Calculated properties

Calculations on Ir12Co2Ru in I4/m with r2SCAN meta-GGA yield a density of electronic states g(E) within roughly 0.4 eV on either side of the Fermi level of 0.915 states/eV per atom, a spin polarisation in the vicinity of the Fermi level of -4.93 %, a maximum atom-resolved spin moment of 1.945 Bohr magnetons and a mixing energy relative to Ir4Co and Ir4Ru in the I4/m structure of 5.708 meV atom⁻¹.
With DFT (PBEsol), we obtain for vanadium-site Mo (Mo(V)) in V2WB6 in P6/mmm (1 in every 6 substituted) a density of electronic states g(E) within roughly 0.4 eV on either side of the Fermi level of 0.464 states/eV per atom.
With r2SCAN+D3(BJ)-ATM, we obtain for P substituting for C (next to 4 Hf and 2 Zr) in HfZr2C3 in I4/mmm (1 in 15) a density of electronic states g(E) within roughly 0.4 eV on either side of the Fermi level of 0.145 states/eV per atom.
Calculations on Mn-site Mo (Mo(Mn)) in Mn2Ni5Si in Pbam (1 in every 8 substituted) with DFT (PBEsol) yield a density of electronic states g(E) within roughly 0.4 eV on either side of the Fermi level of 0.732 states/eV per atom, a spin polarisation in the vicinity of the Fermi level of -16.34 %, a total spin moment m_s of the cell of 34.2 Bohr magnetons and a maximum atom-resolved spin moment of 3.332 Bohr magnetons.
Calculations on Re3SnS4Te4 in R3m with rev-vdW-DF2 yield a density of electronic states g(E) within roughly 0.4 eV on either side of the Fermi level of 0.418 states/eV per atom.
Calculations on B-site C (C(B)) in Mg2B in P-3m1 (1 in every 18 substituted) with r2SCAN meta-GGA yield a density of electronic states g(E) within roughly 0.4 eV on either side of the Fermi level of 0.278 states/eV per atom.
Calculations on a neutral Pt interstitial (Pt(i)) in V2Pt3Se5Te5 in P1 (supercell of 30 atoms) with r2SCAN+D3(BJ) yield a density of electronic states g(E) within roughly 0.4 eV on either side of the Fermi level of 0.329 states/eV per atom, a spin polarisation in the vicinity of the Fermi level of 28.96 %, a total spin moment m_s of the cell of 5.93 Bohr magnetons and a maximum atom-resolved spin moment of 1.632 Bohr magnetons.
With mBEEF, we obtain for La substituting for Hf (13-fold site) in Hf5Te4 in I4/m (10% La) a density of electronic states g(E) within roughly 0.4 eV on either side of the Fermi level of 0.657 states/eV per atom.